Simulation summary

a bilayer of ZrSSe (S-Zr-Se from the bottom) on ZrS2 in AbC AcB stacking, sites lettered from the bottom, anions in capitals, strained to a common lattice / optB86b-vdW (remark: not checked against measurements) / potential step (top vacuum minus bottom vacuum): 25.4 mV / wavenumber of the rigid-layer shear mode: 15.3 cm⁻¹ / rigid-layer breathing mode frequency: 37.0 cm⁻¹
bilayer of GaSe-type GaInS2 (S-In-Ga-S from the bottom) on SnSe2 midway between AbC AccA and AbC BaaB stacking, stacking written from the bottom layer up, anion sites capitalized, lattice mismatch fully accommodated by strain / HSE06-D3(BJ) on r²SCAN+rVV10 geometries (remark: not checked against measurements) / potential step (top vacuum minus bottom vacuum): 348.4 mV
a bilayer of α-In2Se3-type In2Te3 (fourfold side down) in AbBcA BcCaB stacking, sites lettered from the bottom, anions in capitals / optB86b-vdW (remark: not checked against measurements; rough, as the gap is nearly or fully closed; a layer's own planes slip at some shifts, so it may keep its form only by symmetry) / potential step (top vacuum minus bottom vacuum): -1417.7 mV / wavenumber of the rigid-layer shear mode: 13.5 cm⁻¹ / rigid-layer breathing mode frequency: 17.9 cm⁻¹
bilayer of GaSe-type GaInS2 (S-In-Ga-S from the bottom) on ZrS2 in AbC BccB stacking, stacking written from the bottom layer up, anion sites capitalized, lattice mismatch fully accommodated by strain / HSE06-D3(BJ) on r²SCAN+rVV10 geometries (remark: not checked against measurements) / potential step (top vacuum minus bottom vacuum): 424.8 mV
bilayer of GaSe-type Ga2SSe (S-Ga-Ga-Se from the bottom) on HfS2 in AbC AbbA stacking, stacking written from the bottom layer up, anion sites capitalized, lattice mismatch fully accommodated by strain / HSE06-D3(BJ) on r²SCAN+rVV10 geometries (remark: not checked against measurements) / potential step (top vacuum minus bottom vacuum): 199.9 mV
In2SeTe bilayer of GaSe-type layers in AbbA BccB stacking, the lower layer Se-In-In-Te and the upper Te-In-In-Se from the bottom, registry given bottom first, anions in caps / HSE06-D3(BJ) on r²SCAN+rVV10 geometries (remark: not checked against measurements) / potential step (top vacuum minus bottom vacuum): -28.3 mV
bilayer of GaSe-type GaInSe2 (Se-Ga-In-Se from the bottom) on ZrSe2 in AbC BccB stacking, stacking written from the bottom layer up, anion sites capitalized, lattice mismatch fully accommodated by strain / optB86b-vdW (remark: not checked against measurements) / potential step (top vacuum minus bottom vacuum): -244.8 mV / wavenumber of the rigid-layer shear mode: 11.0 cm⁻¹ / rigid-layer breathing mode frequency: 27.7 cm⁻¹
bilayer of BiTeCl (Te-Bi-Cl from the bottom) in AbC AbC stacking, registry given bottom first, anions in caps / optB86b-vdW (remark: not checked against measurements) / potential step (top vacuum minus bottom vacuum): -1975.5 mV / wavenumber of the rigid-layer shear mode: 14.1 cm⁻¹ / rigid-layer breathing mode frequency: 22.6 cm⁻¹